Simulation summary

| compound | case | functional | remark | highest harmonic eigenfrequency of the guest with the glass immobilised [1/cm] | 2nd largest harmonic wavenumber of the guest species with the host immobilized [1/cm] | rigid-host harmonic frequency ω of guest mode 3 (in descending order of frequency) [1/cm] | 4th largest harmonic wavenumber of the guest species with the host immobilized [1/cm] | 5th largest harmonic wavenumber of the guest species with the host immobilized [1/cm] |
|---|---|---|---|---|---|---|---|---|
| MgSiO3 with an amorphous structure | one triplet O2 molecule, at one cell's bottleneck, in a ring of 4 Mg, 2 Si and 6 O atoms, centred 1.98 Å from the nearest atom of the undisturbed glass, closest contact O to Mg 2.11 Å, at the transition state | r²SCAN+rVV10 | a learned potential made the glass; bonds of the glass change; the search can miss sites where the gas takes an electron or reacts; counted from a lower form of the glass; the gas is partly an ion, which semilocal DFT favours | 1380 | 360 | 330 | 260 | 220 |